pristine Cu(111), HfCl4 adsorbed on a full inhibitor layer of diethyl disulfide (bound by Et2S2 → 2 C2H5S*; 2.7 per nm²), less one molecule per cell,, 1.48 nm² of surface per supercell by r²SCAN+rVV10 (remark: the inhibitors move aside, over an unknown barrier; the reference layer relaxed to a lower form) -> shortest distance from the molecule's Cl to the surface's Cu 2.49 Å, shortest distance from the molecule's Hf to an inhibitor's S 2.71 Å, height of the precursor's Hf above the undisturbed layer's top heavy atom 0.2 Å, net Bader charge of the adsorbed molecule -0.15 e